DFT results

We ran PBEsol on r2SCAN+rVV10 geometries on a vacuum-separated ZrO<sub>2</sub> (001) slab containing 2 cation layers and constructed from the monoclinic structure (space group P21/c) (H<sub>2</sub>O coverage of 2 per 27 Å² on each side) (remark: the same calculation in r2SCAN+rVV10 missed its lab check; the bare film is only metastable) and found that its energy change from the bare film (per H2O taken up, negative if favorable) is -1.560 eV.
When a slab model of the tetragonal Hf<sub>0.5</sub>Zr<sub>0.5</sub>O<sub>2</sub> (100) surface (P42/nmc, free-standing, 8 cation layers) (indices based on a 3.6 × 3.6 × 5.2 Å unit cell, alternating Hf/Zr layers, 1 extra O (peroxo) per 37 Å² on each side) is calculated with HSE06 on r2SCAN+rVV10 geometries (remark: not checked against measurements; the bare film is only metastable; it may have no barrier to the lower form; only metastable), the energy change from the bare film (per O added as a peroxide, taking up O2, negative if favorable) is 0.212 eV and the change in ionisation energy from the bare film (from the bulk band edge, mean of both faces) is -0.21 eV.